First-principles data

[DFT-HSE06] regular C-C bond with added H and OH near the interface of SiO2 on the polar faces of 4H-SiC (model 4), at a depth of 1.1 Å in 4H-SiC, measured from interface 1 between its Si face (0001) and SiO2 (remark: one site in one model; the passivant doesn't stay bonded at the defect; the defect moves or rebonds away from this site; its depth differs with its charge; this method missed its lab check): A_iso(C-13) at the site of maximum spin density, q = -1 = 97.8 MHz
[DFT-HSE06] C substituting for O, with H added, near the a-SiO2/a-InGaZnO4 interface, 2.2 Å from interface 2 on the amorphous InGaZnO4 side (remark: one site in one model; this method missed its lab check): A_iso(C-13) at the site of maximum spin density, q = 0 = 58.2 MHz